First-principles data

Compound; Symmetry; Case; Theory; Remark; Result
outward diffusion of F at the stepped Mo(321) surface; -; 1.8 F atoms/nm², from its most stable site up to 2.15 Å deep to that on the surface; RPBE + harmonic transition-state theory on rescaled rev-vdW-DF2 geometries and vibrations; "not checked against measurements; a host atom moved far off its site"; "log10 of the rate constant in s⁻¹ (200 °C) 8.9; log10 of the rate constant in s⁻¹ (300 °C) 9.5; log10 of the rate constant in s⁻¹ (400 °C) 10.0"
gas-phase dissociative electron attachment e⁻ + toluene → C7H7 (SMILES Cc1[c]cccc1) + H⁻; -; -; PBE0-D3(BJ)//ωB97X-D3(BJ); not checked against measurements; thermochemical threshold energy at 0 K 4.06 eV
interstitial C near the interface of SiO2 on 4H-SiC(11-20); -; 4.7 Å into the amorphous SiO2 from interface 1, bonded to 2 O + 1 Si at charge +2, bonded to 1 O + 2 Si at charge -2; HSE06; "one site in one model; a metastable level; includes a wider rearrangement of the stack; the defect moves or rebonds away from this site; not converged with the cell's size; this method missed its lab check; includes rebonding"; "vertical level above valence band of 4H-SiC (charge +1 to +2) 0.21 eV; relaxation energy after the vertical transition (charge +1 to +2) 2.17 eV; mass-weighted displacement ΔQ between the charge states (+2/+1) 21.7 amu^½ Å"
tin tantalum sulfide (SnTa3S6); #193; r2SCAN-relaxed structure; LAK; -; "ballistic conductance per area (across the (0001) plane) 0.0544 ×10¹⁵ S/m²; ballistic conductance per area (across the (10-10) plane) 0.246 ×10¹⁵ S/m²; ballistic conductance per area (across the (11-20) plane) 0.248 ×10¹⁵ S/m²; ballistic conductance per area (across the (10-11) plane) 0.233 ×10¹⁵ S/m²"
bare Pt(111); -; "reaction Ru(PhEt)(Et-chd) → C16H21Ru* + H* (by C-H scission; Ru(PhEt)(Et-chd) = (1-ethyl-1,4-cyclohexadiene)(ethylbenzene)ruthenium), 1.07 nm² cell"; RPBE//r2SCAN+rVV10; "r2SCAN+rVV10 missed its lab check on barriers; crowded by its periodic images; its electronic state is in doubt; the adsorbed molecule has a nearly broken bond"; activation barrier (from the adsorbed state) 0.93 eV
Cu3Au; Pm-3m; superlattice intrinsic stacking fault on (111), with a shift of 1/3[-1-12]; PBEsol on r2SCAN geometries; the same calculation in r2SCAN missed its lab check; fault energy 69.0 mJ/m²
face-centered cubic iridium; -; point defect Y_Ir; RPBE; the same calculation in PBEsol missed its lab check; isotropic principal value of the elastic dipole (positive if it expands the crystal) 17.7 eV
zinc blende boron monophosphide; #216; point defect Sb_B, q = +2, defect density 1×10²⁰ cm⁻³, without phonon-carrier scattering; PBEsol (partly with r2SCAN force constants) + T-matrix and Boltzmann transport; "the same calculation in r2SCAN missed its lab check on dopants that give free carriers; from a small supercell, whose images affect the defect strongly"; "lattice thermal conductivity at 300 K (with only the defect's mass change) 138 W/(m K); lattice thermal conductivity at 300 K (with only the defect's force-constant change) 274 W/(m K)"
antipolar orthorhombic (Pbca) Hf0.25Zr0.75O2 with Ce on 3.12% of the cation sites; -; stress-free, one quasi-random Zr24Hf7CeO64 cell; r2SCAN+rVV10; not checked against measurements; energy relative to the polar Pca21 phase -14.0 meV per formula unit
rutile SnO2; P42/mnm; F on O's site next to N on O's site, charge 0, atom: N with 3 Sn at 2.00 to 2.03 Å, part of the defect; r2SCAN; -; Bader charge of N (ground state) -1.54 e
Pt(CH2CHCH2)2 + SiH4 → Pt(CH2CHCH2)(SiH3) + CH3CHCH2 (silylation, gas phase); -; -; ωB97M-V//ωB97X-D3(BJ); "not checked against measurements; the saddle lies below the separated products; part of the path wasn't followed, so the barrier may be higher"; activation enthalpy at 298 K (from separated reactants, singlet path) 40.6 kJ/mol
amorphous Si2N2O surface (NH2: 1.7 nm⁻², OH: 3.4 nm⁻², NH: 3.4 nm⁻²) with adsorbed HCl; -; coverage 0.85 per nm², reacted: split into Cl (unbound) and H (on N), 1 Cl-H bond opened; ωB97M-V//r2SCAN+rVV10; "not checked against measurements; one small patch, and a learned potential made the glass; the surface is metastable, as it has a lower form; other products may be lower"; reactive adsorption energy from the gas (negative if exothermic) -0.97 eV
third transition state for Si–O bond cleavage in Si(OSiH3)(OH)F-OSiH3 (SiO2 cluster model) by HF in water; -; "3 further explicit waters, etchant at 1 mol/L, associative path; at this point: Si-O breaks"; B3LYP-D4/C-PCM; -; "Si-O distance (bond to the leaving group) 2.249 Å; magnitude of the imaginary frequency 153 cm-1"
clean Cu(111) surface; -; "reaction MoCl5 → MoCl4* + Cl* at a full inhibitor layer of butylphosphonic acid (bound by BuPO3H2 → PC4H10O3* + ½ H2; 5.4 per nm²), less one molecule per cell,, 1.48 nm² periodic slab, gas held at 10 Pa"; transition-state theory on optB88-vdW//r2SCAN+rVV10; "not checked against measurements; each molecule is taken to wait as the bound ion; from a constrained structure, not a true saddle; the adsorbed precursor is ionized, so this holds only at about one per cell; the inhibitors move aside, over an unknown barrier; the reference layer relaxed to a lower form; the top may be a constrained point on the way into the layer; with estimated vibrations"; "Arrhenius activation energy of the reaction from the adsorbed state (400 °C) 1.41 eV; log10 of the rate constant of the reaction from the adsorbed state in s⁻¹ (400 °C) 2.5; log10 of the forward rate per site in s⁻¹, ignoring the reverse reaction (400 °C) -2.4"
interstitial N at the coincidence interface of tetragonal MoSi2(110) with N-terminated WC-type TaN(0001); -; interfacial solute density of one atom per 0.71 nm², 4:9 surface cells in coincidence at 0.1°, TaN side strained by 2.8% and 2.5%; r2SCAN; "not checked against measurements; an idealized interface, with no sites tried inside the TaN; the fracture surfaces are metastable; the host has moments that may be an artifact"; free-surface segregation energy from an interstitial site in bulk MoSi2 (negative if bound) (solute on the TaN fracture surface) -1.94 eV
low quartz (silicon(IV) oxide); -; Mg_Si-Sn_Si complex, N↑ − N↓ equivalent to 2 μB at q = +2 and 1 μB at q = +1, higher-lying local minimum at q = +1; HSE06; "it has rearranged away from the named sites; the same atoms are lower as another defect; a real capture probably passes through an excited state; such barriers missed their lab check, and real ones can be far lower"; classical capture barrier from the configuration-coordinate curves (hole capture at charge +1) 0.18 eV
clean α-Al2O3(0001) surface; -; "surface Al atom (bonded to 3 O, and to I of the adsorbate; 0.5 Å above the adsorbate-free surface's top heavy atom) beside reacted TiI4 (split into I3Ti (on Al and O) and I (on Al)), areal coverage of 0.73 per square nanometer"; HSE06 ΔSCF on r2SCAN+rVV10 geometries; "its lab check passed, but had no case like this; its calibration, in a metal, may not carry over; other products may be lower"; core-level Al 2p3/2 binding energy (from the vacuum level of the adsorbate-free surface, calibrated to one measured line) 77.69 eV
the aqueous cleavage of the Si-H bond of Si(SiH3)(PH2)(OH)-H (a cluster model of silicon with phosphorus) by HF2⁻; -; 3 further explicit waters, etchant at 1 mol/L, associative path; ωB97M-V/C-PCM//B3LYP-D4; this method missed its lab check; "Gibbs energy barrier at 25 °C (largest rise from the reactants or any minimum reached first) 55.0 kJ/mol; log10 of the Eyring rate per bond in s⁻¹ (25 °C, 1 mol/L of etchant) 3.2"
HF-modified GaN(0001) (3.8 HF adsorbed per nm², top Ga initially 75% OH-capped and 25% H2O-capped); -; 1.05 nm² surface cell; HSE06//r2SCAN+rVV10; "a rebuilt layer, which a real surface needn't reach; the polar slab has an unscreened field; the starting surface has a lower form"; "highest occupied level of the slab's upper half (relative to vacuum) -7.54 eV; lowest unoccupied level of the slab's upper half (relative to vacuum) -3.58 eV"
gas-phase dissociative electron attachment e⁻ + SnH2Ph → SnH2 + Ph⁻; -; -; r2SCAN-D4//ωB97X-D3(BJ); not checked against measurements; thermochemical threshold energy at 0 K 1.26 eV
amorphous mixed oxide of indium, gallium and zinc in the atomic proportions 2:3:1; -; In atom (bonded to 5 O at 2.13 to 2.19 Å), undefected host, quenched structure no. 2; r2SCAN; "such values missed their lab check, which had only other elements; a learned potential made the glass"; "quadrupole coupling C_Q of ¹¹⁵In 198 MHz; field-gradient asymmetry η 0.42"
the reaction PH* → H* + P* on Ni/Si-terminated NiSi(010) (axes b < a < c); -; -; harmonic transition-state theory on r2SCAN+rVV10//rev-vdW-DF2; the same calculation in rev-vdW-DF2 missed its lab check on barriers; "log10 of the forward rate constant in s⁻¹ (200 °C) 11.4; log10 of the forward rate constant in s⁻¹ (300 °C) 11.7; log10 of the forward rate constant in s⁻¹ (400 °C) 11.9; log10 of the backward rate constant in s⁻¹ (300 °C, per site at unit coverages) 6.9"
hydrogenated a-SiCN containing 39 atom % H (Si36N22C28H54 supercell); -; reaction Si-N + H2S → Si-SH + H-N of one molecule with one Si-N bond, for cleavage of one 1.79 Å bond chosen for its low final-state energy, with attack on Si bound to 4 N and the leaving N bridging 3 Si at 112° and 127° to the cleaved bond; r2SCAN on r2SCAN+rVV10 geometries; "not checked against measurements; the glass is a bond-switching model"; energy of the molecule beside the bond before it reacts (relative to the free gas and the empty glass) -0.12 eV
one Pd atom on free-standing monolayer 1H-MoS2 with a vacancy of one Mo and three of its S neighbours (cut from the upper face); -; -; r2SCAN+rVV10; this method missed its lab check; "binding energy (at its deepest site, against the free atom, positive if bound) 5.06 eV; energy relative to the free atom (at the transition state for passing through) -4.36 eV; energy relative to bulk Pd (at its deepest site) -0.62 eV; energy relative to bulk Pd (at the transition state for passing through) 0.08 eV; energy relative to an adatom on the pristine sheet (at its deepest site) -2.41 eV; energy relative to an adatom on the pristine sheet (at the transition state for passing through) -1.71 eV"